Relaxed structures from a DFT study of a Si vacancy near the interface of SiO2 on Si(001) (model 3)

They can include metastable forms and reference structures, such as a clean host or a free molecule. Learned potentials proposed many of the starting structures, and made any amorphous part.

A periodic cell (H6O69Si132), relaxed in r2SCAN:
207
Lattice="10.8886 0 0 0 10.8886 0 0.5359 0.1607 30.0152" pbc="T T T"
O 2.797 8.215 0.15
O 8.299 2.727 0.243
Si 1.648 7.125 0.616
Si 3.914 9.339 0.621
Si 1.279 1.284 0.704
Si 4.382 4.112 0.659
Si 9.133 9.107 0.739
Si 7.234 1.586 0.782
Si 9.418 3.784 0.843
Si 7.441 7.393 0.755
Si 2.798 5.424 1.847
Si 5.563 8.225 1.921
Si 2.821 0.053 1.971
Si 8.306 5.535 1.959
Si 0.078 8.225 1.974
Si 5.662 2.782 2.071
Si 8.289 10.857 2.084
Si 10.916 2.612 2.165
Si 4.206 6.782 3.245
Si 4.213 1.398 3.33
Si 1.465 4.094 3.305
Si 1.442 9.589 3.342
Si 6.97 4.186 3.394
Si 9.696 6.803 3.367
Si 6.823 9.579 3.389
Si 9.613 1.274 3.511
Si 2.838 8.168 4.619
Si 2.835 2.755 4.676
Si 8.277 2.753 4.743
Si 0.142 5.44 4.718
Si 5.539 5.492 4.705
Si 8.256 8.18 4.67
Si 5.517 0.049 4.752
Si 0.126 10.861 4.808
Si 4.188 4.117 6.048
Si 1.498 6.828 6.038
Si 4.159 9.528 6.046
Si 1.484 1.395 6.072
Si 6.896 1.409 6.087
Si 9.662 4.088 6.081
Si 6.907 6.841 6.065
Si 9.603 9.507 6.084
Si 11.008 2.731 7.445
Si 5.538 2.769 7.418
Si 2.84 5.476 7.417
Si 8.275 5.456 7.4
Si 5.54 8.198 7.424
Si 10.99 8.156 7.399
Si 2.819 10.899 7.409
Si 8.262 10.911 7.423
Si 4.179 1.393 8.741
Si 9.627 1.368 8.794
Si 1.488 4.102 8.774
Si 6.915 4.111 8.775
Si 4.187 6.835 8.798
Si 9.64 6.801 8.759
Si 1.438 9.541 8.75
Si 6.892 9.567 8.787
Si 5.515 0.065 10.114
Si 2.849 2.738 10.125
Si 8.254 2.734 10.139
Si 11.002 5.446 10.112
Si 5.566 5.467 10.139
Si 2.791 8.208 10.126
Si 8.274 8.171 10.094
Si 10.992 10.885 10.137
Si 1.492 1.365 11.466
Si 6.855 1.401 11.506
Si 4.223 4.084 11.495
Si 9.647 4.093 11.464
Si 1.458 6.803 11.478
Si 6.919 6.846 11.485
Si 9.627 9.501 11.472
Si 4.125 9.627 11.458
Si 5.505 8.271 12.732
Si 11.024 2.719 12.782
Si 2.877 5.473 12.807
Si 8.297 5.456 12.818
Si 8.199 10.843 12.759
Si 5.537 2.762 12.949
Si 10.958 8.115 12.851
Si 2.807 10.95 12.921
Si 9.578 1.334 14.005
Si 1.505 4.098 14.118
Si 4.235 6.907 14.117
Si 6.938 4.19 14.246
Si 1.448 9.47 14.177
Si 6.825 9.548 14.178
Si 9.573 6.799 14.264
Si 4.167 1.407 14.367
Si 10.711 10.669 15.343
Si 8.356 2.718 15.434
Si 11.046 5.408 15.497
Si 5.934 5.978 15.487
Si 7.842 7.881 15.529
Si 3.014 3.068 15.629
Si 2.885 8.2 15.57
Si 5.564 10.905 15.69
O 0.751 0.674 16.355
Si 10.043 3.692 16.73
Si 4.245 4.801 16.74
Si 1.714 6.588 16.81
Si 9.078 9.603 16.785
Si 7.232 1.254 16.864
O 2.257 2.591 17.046
Si 4.466 9.259 17.003
Si 0.734 2.027 17.242
O 2.98 5.672 17.34
O 8.225 10.905 17.341
O 4.877 3.97 17.979
H 9.536 4.141 18.049
O 6.855 2.224 18.143
O 0.849 7.104 18.097
O 9.925 9.067 18.077
H 3.676 9.969 18.059
O 0.339 1.512 18.712
O 7.202 4.898 18.74
Si 5.875 8.139 18.71
Si 6.223 3.59 18.771
O 9.17 6.68 18.778
Si 10.429 7.712 18.817
Si 7.627 6.405 19.243
O 6.229 9.598 19.436
O 4.777 7.404 19.703
Si 10.872 1.24 20.246
O 5.78 3.263 20.28
O 10.904 8.083 20.316
O 4.801 0.808 20.572
O 9.267 1.13 20.551
O 0.621 10.693 20.684
Si 5.687 10.359 20.776
O 7.673 6.386 20.877
O 0.592 2.488 21.039
O 3.231 2.854 20.978
Si 4.75 2.342 21.122
Si 4.501 7.682 21.28
Si 10.857 9.35 21.318
O 1.596 4.857 21.548
O 2.982 7.224 21.579
O 4.782 9.261 21.572
O 9.288 9.629 21.629
O 6.993 10.87 21.57
Si 8.577 0.192 21.694
Si 1.835 3.239 21.721
O 5.492 6.809 22.208
Si 6.972 6.173 22.322
Si 2.323 6.006 22.419
O 5.27 2.487 22.654
O 6.935 4.599 22.712
O 0.743 9.023 22.685
O 8.856 0.863 23.131
O 1.8 2.714 23.242
O 3.521 5.22 23.171
O 1.343 6.627 23.541
O 7.739 6.994 23.481
Si 6.197 3.442 23.583
H 2.19 3.222 23.96
Si 0.682 8.043 23.963
O 7.233 2.503 24.386
O 10.059 7.758 24.391
Si 8.124 1.163 24.53
O 5.303 4.192 24.707
Si 3.957 5.071 24.708
Si 8.618 7.222 24.812
O 7.21 10.767 24.954
O 1.448 8.726 25.192
O 2.733 4.236 25.371
O 4.151 6.522 25.371
O 9.306 1.435 25.595
O 8.735 5.792 25.577
O 7.984 8.352 25.793
O 5.457 8.82 25.759
Si 6.901 9.544 25.977
H 2.913 10.636 25.953
O 0.741 2.708 26.202
Si 2.181 9.46 26.43
Si 4.566 7.649 26.457
Si 10.152 2.236 26.702
Si 2.019 3.578 26.66
O 3.236 8.366 27.044
O 9.347 3.6 27.066
Si 8.963 5.177 27.055
O 3.107 2.619 27.366
O 5.258 4.189 27.452
O 1.086 9.942 27.527
O 6.926 10.195 27.464
O 1.63 4.797 27.634
O 5.409 6.864 27.608
O 5.381 1.476 27.733
O 10.169 6.036 27.744
O 10.372 1.19 27.925
O 7.591 5.354 27.882
Si 4.561 2.835 28.031
Si 6.011 5.46 28.151
Si 6.131 0.254 28.503
Si 0.572 5.542 28.594
Si 11.041 10.745 28.576
O 9.924 9.728 29.177
O 1.358 6.756 29.306
H 7.695 7.324 29.335
O 5.052 10.226 29.292
O 7.184 0.942 29.506
O 4.41 3.107 29.622
O 10.918 4.455 29.647
H 2.317 2.391 29.721
O 5.758 5.359 29.754
O 0.996 0.291 29.883

A periodic cell (H6O69Si132), relaxed in r2SCAN:
207
Lattice="10.8886 0 0 0 10.8886 0 0.5359 0.1607 30.0152" pbc="T T T"
O 2.832 8.226 0.145
O 8.297 2.737 0.267
Si 4.409 4.076 0.582
Si 1.693 7.12 0.601
Si 3.956 9.345 0.609
Si 1.302 1.304 0.68
Si 9.165 9.114 0.719
Si 7.247 1.574 0.791
Si 7.454 7.408 0.766
Si 9.38 3.814 0.898
Si 2.836 5.407 1.817
Si 5.577 8.233 1.941
Si 2.831 0.059 1.955
Si 8.267 5.548 2.01
Si 0.093 8.207 1.959
Si 5.643 2.761 2.054
Si 8.308 10.85 2.089
Si 10.917 2.615 2.154
Si 4.206 6.78 3.248
Si 4.201 1.399 3.339
Si 1.472 4.1 3.293
Si 1.439 9.592 3.328
Si 6.92 4.183 3.406
Si 9.692 6.816 3.382
Si 6.832 9.588 3.408
Si 9.614 1.285 3.517
Si 2.823 8.171 4.618
Si 2.823 2.76 4.688
Si 8.254 2.758 4.746
Si 0.137 5.443 4.722
Si 5.512 5.492 4.733
Si 8.254 8.187 4.698
Si 5.507 0.057 4.765
Si 0.122 10.862 4.813
Si 1.467 1.402 6.089
Si 6.876 1.422 6.106
Si 4.159 4.125 6.08
Si 9.636 4.1 6.089
Si 1.479 6.84 6.052
Si 6.891 6.843 6.086
Si 4.135 9.538 6.054
Si 9.592 9.523 6.111
Si 2.81 5.49 7.444
Si 8.248 5.456 7.436
Si 5.513 8.21 7.431
Si 10.967 8.161 7.43
Si 2.793 10.905 7.439
Si 8.238 10.927 7.447
Si 10.976 2.739 7.456
Si 5.515 2.777 7.451
Si 4.152 1.403 8.778
Si 9.595 1.39 8.825
Si 1.44 4.121 8.793
Si 6.881 4.115 8.83
Si 9.603 6.815 8.797
Si 4.159 6.862 8.817
Si 1.402 9.553 8.793
Si 6.854 9.58 8.801
Si 2.799 2.757 10.141
Si 8.22 8.191 10.122
Si 5.489 0.07 10.154
Si 8.229 2.739 10.205
Si 5.526 5.505 10.174
Si 10.96 5.454 10.156
Si 2.765 8.222 10.166
Si 10.929 10.892 10.18
Si 1.437 1.385 11.485
Si 4.151 4.128 11.506
Si 9.598 4.128 11.541
Si 1.399 6.84 11.512
Si 6.89 6.865 11.538
Si 9.545 9.517 11.53
Si 4.095 9.641 11.507
Si 6.835 1.38 11.573
Si 10.969 2.715 12.84
Si 5.469 8.278 12.795
Si 2.751 0.092 12.94
Si 5.502 2.819 12.912
Si 2.792 5.504 12.852
Si 8.295 5.535 12.913
Si 10.854 8.111 12.883
Si 8.115 10.797 12.915
Si 9.563 1.31 14.109
Si 1.432 4.093 14.204
Si 6.875 4.23 14.247
Si 4.175 6.918 14.154
Si 1.33 9.511 14.157
Si 4.111 1.528 14.301
Si 9.438 6.958 14.414
Si 6.666 9.531 14.373
Si 8.227 2.726 15.46
Si 10.976 5.559 15.515
Si 5.85 5.959 15.529
Si 2.751 8.238 15.499
Si 10.632 10.608 15.479
Si 5.398 0.15 15.664
Si 3.017 3.113 15.662
Si 7.289 8.005 16.138
Si 10.14 3.613 16.37
O 0.545 0.531 16.678
Si 4.268 4.805 16.834
Si 7.156 1.195 16.906
Si 1.735 6.621 16.863
Si 8.981 9.527 16.871
Si 3.956 9.644 16.904
O 2.255 2.477 17.006
Si 0.729 2.01 17.293
O 2.979 5.684 17.39
O 8.23 10.93 17.363
H 3.049 10.421 17.798
O 5.004 4.103 18.106
Si 5.685 8.592 18.052
O 6.734 2.092 18.203
O 0.935 7.192 18.16
O 9.815 8.962 18.174
O 0.434 1.914 18.864
Si 6.279 3.493 18.883
O 7.496 4.574 18.939
Si 10.484 7.687 18.916
O 9.381 6.495 18.97
O 6.162 9.87 19.016
O 5.253 7.414 19.151
Si 8.783 5.189 19.745
H 9.83 4.167 19.798
Si 10.916 1.383 20.317
O 5.799 3.14 20.374
O 10.98 8.152 20.389
O 9.302 1.266 20.513
Si 5.733 10.335 20.512
O 4.706 0.695 20.576
O 0.642 10.788 20.593
Si 4.912 7.476 20.752
O 3.261 2.77 21.043
O 3.403 6.955 21.076
Si 4.76 2.201 21.186
O 8.382 5.65 21.241
O 5.068 9.032 21.22
O 0.602 2.477 21.344
Si 10.891 9.477 21.31
O 7.03 10.894 21.279
O 1.743 4.845 21.522
Si 8.562 0.295 21.593
O 5.952 6.559 21.57
O 9.322 9.759 21.597
Si 1.934 3.249 21.824
Si 2.612 6.053 22.174
Si 7.205 5.886 22.325
O 5.302 2.255 22.712
O 0.735 9.256 22.727
O 6.826 4.449 22.947
O 8.697 1.011 23.026
O 3.728 5.335 23.095
O 1.665 6.902 23.162
O 2.161 2.873 23.382
O 7.713 6.891 23.495
Si 6.072 3.256 23.731
Si 0.777 8.069 23.825
H 1.401 2.722 23.949
O 10.179 7.531 24.142
Si 8.15 1.158 24.531
O 7.125 2.4 24.608
Si 3.941 5.09 24.67
Si 8.734 7.131 24.729
O 5.031 3.91 24.773
O 7.399 10.675 24.956
O 1.421 8.612 25.191
O 4.452 6.496 25.272
O 9.447 1.473 25.45
O 2.597 4.654 25.453
O 8.845 5.715 25.523
O 8.198 8.299 25.739
O 5.641 8.778 25.788
H 2.933 10.527 25.859
Si 7.092 9.471 25.993
O 0.852 2.739 26.073
Si 4.726 7.592 26.419
Si 2.238 9.346 26.382
Si 10.276 2.223 26.61
Si 2.103 3.646 26.605
O 3.343 8.269 26.937
O 9.461 3.559 27.048
Si 9.1 5.147 27.014
O 3.303 2.684 27.097
O 5.532 4.124 27.411
O 1.194 9.837 27.532
O 7.079 10.151 27.475
O 10.351 6.002 27.615
O 5.519 6.811 27.61
O 5.454 1.407 27.687
O 10.513 1.13 27.785
Si 4.694 2.821 27.909
O 1.683 4.562 27.857
O 7.771 5.39 27.894
Si 6.178 5.425 28.142
Si 6.22 0.209 28.478
Si 11.135 10.702 28.525
Si 0.639 5.515 28.62
O 9.984 9.739 29.157
O 1.45 6.751 29.265
O 5.138 10.179 29.27
H 7.694 7.334 29.35
O 7.233 0.934 29.497
O 4.432 3.122 29.49
H 2.355 2.431 29.717
O 10.82 4.603 29.727
O 5.87 5.305 29.737
O 1.067 0.305 29.823

A periodic cell (H6O69Si132), relaxed in r2SCAN:
207
Lattice="10.8886 0 0 0 10.8886 0 0.5359 0.1607 30.0152" pbc="T T T"
O 2.832 8.246 0.135
O 8.308 2.758 0.257
Si 4.399 4.085 0.592
Si 1.7 7.134 0.582
Si 3.948 9.369 0.605
Si 1.288 1.307 0.67
Si 7.447 7.407 0.741
Si 9.158 9.106 0.7
Si 7.257 1.598 0.783
Si 9.384 3.825 0.918
Si 2.831 5.422 1.802
Si 2.827 0.077 1.946
Si 0.091 8.213 1.933
Si 5.577 8.245 1.912
Si 5.649 2.773 2.045
Si 8.258 5.561 2.001
Si 8.316 10.859 2.057
Si 10.924 2.62 2.154
Si 4.207 6.791 3.216
Si 4.206 1.413 3.32
Si 1.476 4.116 3.273
Si 1.434 9.602 3.301
Si 6.92 4.196 3.391
Si 9.693 6.828 3.357
Si 6.838 9.603 3.369
Si 9.616 1.284 3.496
Si 2.827 8.182 4.578
Si 5.519 0.067 4.729
Si 2.831 2.781 4.66
Si 8.261 2.767 4.712
Si 0.144 5.46 4.691
Si 5.509 5.505 4.702
Si 8.258 8.209 4.661
Si 0.125 10.87 4.786
Si 1.473 1.419 6.043
Si 9.646 4.112 6.04
Si 1.488 6.857 6.013
Si 6.889 6.864 6.03
Si 4.145 9.544 6.002
Si 6.886 1.434 6.069
Si 4.165 4.139 6.054
Si 9.597 9.538 6.079
Si 8.248 0.056 7.41
Si 5.528 2.786 7.412
Si 10.986 2.758 7.407
Si 2.814 5.511 7.408
Si 8.257 5.483 7.358
Si 5.513 8.218 7.383
Si 10.985 8.183 7.388
Si 2.811 10.92 7.369
Si 4.16 1.395 8.72
Si 1.446 4.136 8.743
Si 6.903 4.154 8.748
Si 9.608 6.83 8.722
Si 1.431 9.587 8.73
Si 6.858 9.587 8.739
Si 9.612 1.414 8.775
Si 4.161 6.881 8.783
Si 8.237 8.206 10.044
Si 5.496 0.057 10.1
Si 2.812 2.758 10.066
Si 8.246 2.793 10.123
Si 5.545 5.511 10.108
Si 10.949 5.474 10.087
Si 2.772 8.263 10.13
Si 10.979 10.931 10.117
Si 6.841 1.433 11.435
Si 4.186 4.101 11.41
Si 1.377 6.873 11.43
Si 9.577 9.548 11.41
Si 1.468 1.422 11.451
Si 9.615 4.146 11.493
Si 6.911 6.882 11.456
Si 4.11 9.65 11.507
Si 2.805 5.487 12.686
Si 8.207 10.929 12.716
Si 11.017 2.779 12.807
Si 10.845 8.163 12.819
Si 5.536 8.269 12.782
Si 2.79 0.152 12.928
Si 5.519 2.79 12.851
Si 8.223 5.502 12.853
Si 9.563 1.397 14.028
Si 4.138 6.859 13.99
Si 1.489 4.202 14.123
Si 1.334 9.559 14.069
Si 6.841 9.677 14.145
Si 6.772 4.252 14.177
Si 9.486 6.869 14.309
Si 4.146 1.57 14.351
Si 8.273 2.827 15.4
Si 2.756 8.218 15.353
Si 10.752 10.789 15.435
Si 11.006 5.49 15.509
Si 5.546 0.149 15.612
Si 3.098 3.334 15.645
Si 7.891 8.155 15.603
O 0.888 0.823 16.331
Si 4.425 9.234 16.613
Si 10.022 3.736 16.704
Si 4.351 5.213 16.737
Si 5.854 7.326 16.667
Si 1.687 6.702 16.781
Si 7.217 1.339 16.86
Si 9.133 9.749 16.887
O 2.318 2.821 17.042
Si 0.828 2.167 17.241
O 8.248 0.163 17.384
O 2.963 5.848 17.382
O 5.128 4.313 17.845
H 9.536 4.18 18.029
O 0.874 7.339 18.033
H 3.896 9.547 17.97
O 6.812 2.291 18.135
O 9.809 9.117 18.245
O 0.507 1.643 18.741
Si 6.276 3.682 18.785
Si 6.248 7.784 18.916
Si 10.5 7.8 18.912
O 7.422 4.816 19.009
O 9.395 6.617 19.031
O 6.327 9.409 19.313
Si 7.915 6.261 19.629
O 4.885 7.245 19.673
Si 10.954 1.289 20.243
O 5.627 3.292 20.201
O 4.927 0.713 20.4
O 11.095 8.172 20.365
O 9.342 1.11 20.462
Si 5.789 10.241 20.623
O 0.747 10.77 20.71
Si 4.78 2.208 21.047
O 3.221 2.617 21.007
O 0.56 2.506 21.167
O 8.04 6.105 21.246
Si 4.596 7.59 21.229
Si 11.009 9.427 21.373
O 7.093 10.76 21.414
O 1.729 4.788 21.505
O 3.067 7.184 21.536
O 4.882 9.18 21.466
Si 8.642 0.195 21.621
O 9.435 9.676 21.674
Si 1.9 3.177 21.755
O 5.62 6.729 22.124
Si 2.395 5.975 22.378
Si 7.026 6.05 22.51
O 5.37 2.299 22.558
O 0.865 9.094 22.761
O 6.849 4.502 22.94
O 8.806 0.959 23.031
O 3.591 5.248 23.172
O 2.062 2.763 23.312
O 1.344 6.601 23.427
Si 6.099 3.253 23.649
O 7.606 6.946 23.716
H 1.294 2.714 23.887
Si 0.703 7.993 23.936
O 10.044 7.715 24.245
Si 8.172 1.118 24.502
O 7.138 2.355 24.499
O 5.054 3.853 24.727
Si 3.949 5.025 24.715
Si 8.684 7.17 24.884
O 7.425 10.632 24.945
O 4.466 6.441 25.3
O 1.41 8.537 25.267
O 9.416 1.464 25.477
O 2.625 4.573 25.505
O 8.885 5.717 25.582
O 5.619 8.781 25.771
H 2.931 10.481 25.841
O 8.156 8.282 25.949
Si 7.062 9.48 26.027
O 0.83 2.704 26.082
Si 4.735 7.577 26.416
Si 2.248 9.315 26.41
Si 10.259 2.2 26.63
Si 2.076 3.591 26.642
O 3.358 8.243 26.959
O 9.465 3.539 27.091
Si 9.097 5.122 27.066
O 3.256 2.622 27.158
O 5.437 4.163 27.408
O 7.034 10.193 27.483
O 5.55 6.834 27.614
O 1.229 9.839 27.567
O 5.462 1.453 27.685
O 10.322 5.995 27.689
O 10.505 1.107 27.801
Si 4.658 2.832 27.929
O 1.649 4.532 27.871
O 7.742 5.331 27.911
Si 6.152 5.428 28.147
Si 6.198 0.252 28.488
Si 11.134 10.685 28.537
Si 0.646 5.515 28.646
O 9.979 9.708 29.135
O 1.482 6.76 29.236
H 7.7 7.325 29.324
O 5.107 10.234 29.274
O 7.228 0.962 29.497
O 4.417 3.122 29.513
H 2.322 2.409 29.675
O 5.848 5.314 29.74
O 10.87 4.629 29.797
O 1.028 0.291 29.859

A periodic cell (H6O69Si132, charge +1, net moment 1 μB), relaxed in r2SCAN:
207
Lattice="10.8886 0 0 0 10.8886 0 0.5359 0.1607 30.0152" pbc="T T T"
O 8.324 2.716 0.248
O 2.814 8.208 0.154
Si 4.398 4.104 0.64
Si 1.664 7.116 0.599
Si 3.935 9.332 0.609
Si 1.292 1.266 0.685
Si 7.454 7.377 0.74
Si 9.144 9.095 0.72
Si 7.253 1.574 0.766
Si 9.445 3.776 0.832
Si 2.818 5.416 1.847
Si 5.583 8.213 1.918
Si 2.838 0.045 1.967
Si 8.322 5.525 1.956
Si 0.091 8.217 1.968
Si 5.677 2.772 2.065
Si 8.309 10.844 2.082
Si 0.058 2.603 2.159
Si 4.223 6.775 3.235
Si 4.231 1.388 3.321
Si 1.485 4.088 3.3
Si 1.458 9.579 3.328
Si 6.985 4.175 3.382
Si 9.713 6.795 3.359
Si 6.841 9.569 3.382
Si 9.633 1.269 3.495
Si 2.855 8.16 4.622
Si 2.854 2.747 4.679
Si 8.294 2.745 4.744
Si 0.16 5.433 4.718
Si 5.557 5.486 4.705
Si 8.274 8.171 4.674
Si 5.536 0.041 4.751
Si 0.144 10.851 4.806
Si 4.207 4.11 6.043
Si 1.516 6.819 6.034
Si 4.178 9.521 6.042
Si 1.5 1.386 6.066
Si 6.915 1.399 6.082
Si 9.68 4.082 6.077
Si 6.925 6.832 6.062
Si 9.621 9.501 6.081
Si 5.559 2.762 7.424
Si 8.293 5.448 7.407
Si 2.859 5.468 7.423
Si 11.011 8.149 7.406
Si 5.556 8.191 7.429
Si 2.837 10.891 7.415
Si 8.28 10.903 7.43
Si 0.136 2.723 7.45
Si 4.197 1.388 8.74
Si 9.646 1.36 8.796
Si 1.507 4.093 8.774
Si 6.934 4.104 8.777
Si 4.205 6.827 8.799
Si 9.658 6.794 8.76
Si 1.457 9.534 8.753
Si 6.91 9.559 8.788
Si 5.532 0.058 10.122
Si 2.869 2.732 10.136
Si 11.022 5.439 10.119
Si 5.585 5.46 10.149
Si 2.81 8.201 10.139
Si 8.292 8.163 10.102
Si 11.011 10.878 10.148
Si 8.273 2.727 10.15
Si 1.512 1.358 11.472
Si 6.869 1.397 11.511
Si 4.242 4.078 11.502
Si 9.666 4.087 11.469
Si 1.476 6.795 11.484
Si 6.938 6.839 11.491
Si 9.644 9.493 11.477
Si 4.143 9.622 11.464
Si 5.524 8.266 12.745
Si 11.044 2.713 12.793
Si 8.318 5.449 12.829
Si 2.896 5.467 12.821
Si 8.213 10.836 12.766
Si 10.975 8.107 12.861
Si 2.826 10.945 12.934
Si 5.554 2.757 12.964
Si 9.591 1.329 14.005
Si 1.524 4.092 14.13
Si 4.253 6.902 14.126
Si 1.47 9.458 14.181
Si 6.844 9.544 14.188
Si 6.958 4.186 14.256
Si 9.594 6.792 14.274
Si 4.186 1.401 14.381
Si 10.732 10.667 15.343
Si 8.379 2.713 15.445
Si 11.066 5.402 15.511
Si 5.956 5.975 15.498
Si 7.866 7.88 15.54
Si 3.034 3.066 15.647
Si 2.907 8.197 15.582
Si 5.583 10.899 15.704
O 0.795 0.698 16.307
Si 10.064 3.689 16.745
Si 4.269 4.799 16.756
Si 1.735 6.586 16.825
Si 9.107 9.604 16.8
Si 7.252 1.251 16.876
Si 4.487 9.253 17.016
O 2.278 2.596 17.063
Si 0.756 2.019 17.244
O 3.003 5.672 17.348
O 8.246 10.902 17.346
O 4.901 3.964 17.986
O 6.88 2.224 18.149
H 9.552 4.138 18.06
O 0.87 7.103 18.107
O 9.953 9.066 18.086
H 3.689 9.969 18.061
O 0.339 1.451 18.685
O 7.225 4.899 18.737
Si 5.9 8.138 18.724
Si 6.249 3.589 18.783
O 9.193 6.681 18.783
Si 10.453 7.711 18.833
Si 7.651 6.402 19.251
O 6.249 9.602 19.436
O 4.802 7.402 19.711
Si 10.892 1.231 20.237
O 5.809 3.263 20.289
O 10.929 8.085 20.328
O 4.823 0.811 20.572
O 9.289 1.128 20.551
O 0.646 10.696 20.701
Si 5.708 10.362 20.781
O 7.692 6.38 20.881
O 0.621 2.505 20.976
O 3.257 2.862 20.975
Si 4.771 2.342 21.128
Si 4.523 7.683 21.289
Si 10.88 9.351 21.332
O 1.618 4.867 21.524
O 3.003 7.231 21.583
O 4.808 9.261 21.577
O 9.31 9.63 21.636
O 7.016 10.872 21.572
Si 8.599 0.193 21.697
Si 1.849 3.249 21.694
O 5.513 6.806 22.216
Si 6.991 6.168 22.327
Si 2.341 6.007 22.411
O 5.288 2.484 22.661
O 6.955 4.594 22.717
O 0.764 9.022 22.7
O 8.876 0.868 23.133
O 1.778 2.719 23.212
O 3.536 5.212 23.161
O 1.362 6.619 23.538
O 7.762 6.99 23.482
Si 6.215 3.439 23.587
H 2.19 3.208 23.93
Si 0.704 8.033 23.968
O 7.247 2.499 24.397
O 10.084 7.746 24.404
Si 8.137 1.158 24.53
O 5.32 4.194 24.709
Si 3.969 5.064 24.698
Si 8.639 7.214 24.813
O 7.225 10.758 24.947
O 1.472 8.709 25.202
O 2.748 4.219 25.357
O 4.153 6.512 25.374
O 9.313 1.419 25.607
O 8.748 5.782 25.579
O 5.475 8.807 25.749
O 8.003 8.342 25.796
Si 6.918 9.532 25.965
H 2.929 10.634 25.955
O 0.755 2.693 26.193
Si 4.582 7.641 26.45
Si 2.205 9.452 26.43
Si 2.032 3.565 26.642
Si 10.167 2.225 26.698
O 9.37 3.592 27.074
Si 8.978 5.167 27.052
O 3.264 8.366 27.054
O 3.117 2.61 27.361
O 5.273 4.18 27.452
O 1.113 9.933 27.536
O 6.939 10.182 27.457
O 1.642 4.785 27.62
O 5.428 6.857 27.602
O 5.396 1.469 27.733
O 10.179 6.03 27.75
O 10.396 1.187 27.932
O 7.609 5.339 27.888
Si 4.571 2.827 28.021
Si 6.028 5.452 28.139
Si 6.149 0.245 28.488
Si 0.59 5.533 28.578
Si 11.056 10.734 28.569
O 9.932 9.716 29.164
O 1.381 6.746 29.296
H 7.704 7.307 29.323
O 5.073 10.222 29.292
O 7.204 0.931 29.498
O 4.416 3.099 29.618
H 2.326 2.359 29.688
O 10.947 4.454 29.65
O 5.771 5.354 29.748
O 0.991 0.267 29.901
